Within PBE0-D3(BJ)/SMD//B3LYP-D4, the aqueous cleavage of the Si-O bond of Si(OH)3-OH by OH⁻ with N(CH3)4⁺ (microsolvated by 3 additional H2O, c(preassociated etchant) = 1 mol/L, associative path) (remark: this method missed its lab check) is found to have a Gibbs energy of the reactant complex relative to the separated reactants (25 °C) of -19.1 kJ/mol, a Gibbs energy of the first transition state relative to the separated reactants (Si-O forms, 25 °C) of 34.8 kJ/mol, a Gibbs energy of the intermediate relative to the separated reactants (adduct, 25 °C) of 12.2 kJ/mol, a Gibbs energy of the second transition state relative to the separated reactants (Si-O breaks, 25 °C) of 36.6 kJ/mol and a Gibbs energy of the product complex relative to the separated reactants (25 °C) of -21.6 kJ/mol. Within r2SCAN-D4/SMD//B3LYP-D4, the aqueous cleavage of the Si-Si bond of SiH3-SiH3 (a cluster model of silicon) by HF (no further explicit waters, etchant at 1 mol/L, direct path with no adduct) (remark: this method missed its lab check) is found to have a Gibbs energy of the reactant complex relative to the separated reactants (25 °C) of 17.2 kJ/mol, a Gibbs energy of the transition state relative to the separated reactants (Si-F forms, Si-Si breaks and H transfer, 25 °C) of 171.3 kJ/mol and a Gibbs energy of the product complex relative to the separated reactants (25 °C) of -85.2 kJ/mol. Within r2SCAN-D4/SMD//B3LYP-D4, cleavage of the Si-C bond in Si(OH)3-CH2F by aqueous HF, a cluster model for as-deposited and plasma-treated low-k dielectrics (explicit solvation by 3 further H2O, 1 mol dm⁻³ etchant, by an associative mechanism) (remark: this method missed its lab check) is found to have a Gibbs energy of the reactant complex relative to the separated reactants (25 °C) of 10.2 kJ/mol, a Gibbs energy of the first transition state relative to the separated reactants (Si-F forms and H transfer, 25 °C) of 46.8 kJ/mol, a Gibbs energy of the intermediate relative to the separated reactants (adduct, 25 °C) of 19.3 kJ/mol, a Gibbs energy of the second transition state relative to the separated reactants (Si-C breaks and H transfer, 25 °C) of 132.5 kJ/mol and a Gibbs energy of the product complex relative to the separated reactants (25 °C) of -115.1 kJ/mol. HF attack on a Si(GeH3)(OH)2-GeH3 cluster representing SiGe with Si–Ge bond rupture in aqueous medium (1 extra explicit H2O, 1 M etchant, associative mechanism) was studied in r2SCAN-D4/SMD//B3LYP-D4 (remark: this method missed its lab check), where its Gibbs energy of the reactant complex relative to the separated reactants (25 °C) equals 16.0 kJ/mol, its Gibbs energy of the first transition state relative to the separated reactants (Si-F forms and 2 H transfers, 25 °C) equals 72.4 kJ/mol, its Gibbs energy of the intermediate relative to the separated reactants (adduct, 25 °C) equals 50.9 kJ/mol, its Gibbs energy of the second transition state relative to the separated reactants (Si-Ge breaks and H transfer, 25 °C) equals 67.4 kJ/mol and its Gibbs energy of the product complex relative to the separated reactants (25 °C) equals -100.8 kJ/mol. Within r2SCAN-D4/SMD//B3LYP-D4, Si(GeH3)3-H + NH2O⁻ (aqueous Si-H cleavage, SiGe cluster model) (explicit solvation by 3 further H2O, 1 mol dm⁻³ etchant, by an associative mechanism) (remark: this method missed its lab check) is found to have a Gibbs energy of the reactant complex relative to the separated reactants (25 °C) of 28.1 kJ/mol, a Gibbs energy of the intermediate relative to the separated reactants (adduct, 25 °C) of 7.0 kJ/mol, a Gibbs energy of the second transition state relative to the separated reactants (Si-H breaks and H transfer, 25 °C) of 67.4 kJ/mol and a Gibbs energy of the product complex relative to the separated reactants (25 °C) of -40.1 kJ/mol. the aqueous-phase reaction of HF plus H3O⁺ with the indium silicate model cluster In(OH)2(H2O)–OSi(OH)3 that breaks the In–O bond (microsolvated by 3 additional H2O, c(preassociated etchant) = 1 mol/L, entering ligand first adds to the metal center) was studied in LC-ωPBE-D3(BJ)/SMD//B3LYP-D4 (remark: this method missed its lab check; includes the metal's uptake of water; the metal may hold too few waters; forms with a further bridge, which can be much lower, were left out), where its Gibbs energy of the reactant complex relative to the separated reactants (25 °C) equals -91.3 kJ/mol, its Gibbs energy of the first transition state relative to the separated reactants (In-F forms, 25 °C) equals -64.9 kJ/mol, its Gibbs energy of the first intermediate relative to the separated reactants (with the bond whole and a new group other than water on the metal, 25 °C) equals -99.8 kJ/mol, its Gibbs energy of the second transition state relative to the separated reactants (2 H transfers, 25 °C) equals -77.0 kJ/mol, its Gibbs energy of the second intermediate relative to the separated reactants (with the bond whole and a new group other than water on the metal, 25 °C) equals -77.8 kJ/mol and its Gibbs energy of the third transition state relative to the separated reactants (In-O breaks, 25 °C) equals -55.2 kJ/mol. Si-O bond breaking by H2PO4⁻ in the water-solvated Si(CH3)(OH)2-OSi(OH)3 cluster model of a low-permittivity organosilicate (explicit solvation by 3 further H2O, 1 mol dm⁻³ etchant, by an associative mechanism) was studied in r2SCAN-D4/SMD//B3LYP-D4 (remark: this method missed its lab check), where its Gibbs energy of the reactant complex relative to the separated reactants (25 °C) equals -24.0 kJ/mol, its Gibbs energy of the first transition state relative to the separated reactants (Si-O forms, 25 °C) equals 44.7 kJ/mol, its Gibbs energy of the intermediate relative to the separated reactants (adduct, 25 °C) equals 42.2 kJ/mol, its Gibbs energy of the second transition state relative to the separated reactants (Si-O breaks and H transfer, 25 °C) equals 59.8 kJ/mol and its Gibbs energy of the product complex relative to the separated reactants (25 °C) equals -12.1 kJ/mol. the aqueous cleavage of the Si-Ge bond of SiH2(GeH3)-GeH3 (a cluster model of SiGe) by water (2 further explicit waters, in pure water, direct path with no adduct) was studied in LC-ωPBE-D3(BJ)/SMD//B3LYP-D4 (remark: this method missed its lab check), where its Gibbs energy of the reactant complex relative to the separated reactants (25 °C) equals 18.8 kJ/mol, its Gibbs energy of the intermediate relative to the separated reactants (with the bond broken and a new group on the center, 25 °C) equals 125.6 kJ/mol and its Gibbs energy of the product complex relative to the separated reactants (25 °C) equals -24.9 kJ/mol.